Simulation summary

strontium- and silicon-codoped wurtzite AlN, with 12.5% and 12.5% of cation sites occupied, respectively, 0 GPa, Al36Sr6Si6N48 quasirandom supercell, single configuration; r2SCAN+rVV10; mean BEC of Al perpendicular to c 2.60 e; mean Born dynamical charge of Al along [0001] or [001] (c axis) 2.71 e; mean BEC of Si perpendicular to c 3.10 e; mean Born dynamical charge of Si along [0001] or [001] (c axis) 3.20 e; mean BEC of Sr perpendicular to c 2.28 e; mean Born dynamical charge of Sr along [0001] or [001] (c axis) 2.23 e
P42/nmc tetragonal Hf0.5Zr0.5O2 containing 6.25% aluminum and 6.25% tantalum on the metal sites, epitaxially strained to the (001) plane of the polar phase at -2% biaxial strain, in its own lowest-energy orientation, single Hf14Zr14Al2Ta2O64 SQS; r2SCAN+rVV10 (remark: the tetragonal cell is distorted, and is tetragonal only on average); average transverse effective charge Z*T of Al 3.23 e; average transverse effective charge Z*T of Hf 5.21 e; average transverse effective charge Z*T of Zr 5.30 e; average transverse effective charge Z*T of Ta 6.11 e; average transverse effective charge Z*T of O -2.59 e
magnesium- and silicon-codoped wurtzite AlN, with 8.33% and 8.33% of cation sites occupied, respectively, film orientation (0001), -1% biaxial strain, Al40Mg4Si4N48 simulation cell, one quasi-random structure; r2SCAN+rVV10; mean BEC of Al perpendicular to c 2.54 e; mean Born dynamical charge of Al along [0001] or [001] (c axis) 2.68 e; mean BEC of Mg perpendicular to c 1.81 e; mean Born dynamical charge of Mg along [0001] or [001] (c axis) 1.94 e; mean BEC of Si perpendicular to c 3.09 e; mean Born dynamical charge of Si along [0001] or [001] (c axis) 3.22 e
wurtzite-phase Al0.67Sc0.33N in which phosphorus occupies 2.08% of the anion positions, 0 GPa, Al32Sc16PN47 quasirandom supercell, single configuration; r2SCAN+rVV10; mean BEC of Al perpendicular to c 2.64 e; mean Born dynamical charge of Al along [0001] or [001] (c axis) 2.74 e; mean BEC of Sc perpendicular to c 3.01 e; mean Born dynamical charge of Sc along [0001] or [001] (c axis) 3.34 e; mean BEC of N perpendicular to c -2.79 e; mean Born dynamical charge of N along [0001] or [001] (c axis) -2.94 e